First-principles data

DFT (r2SCAN) run on Nb₄Rh₅As₅ (I-4, #82) finished: ΔE_f = -0.65 eV/atom
r2SCAN+rVV10 run on C₁₆H₁₆Cl₂N₄ (P-1, #2) finished: cell volume per atom = 10.2 Å3/atom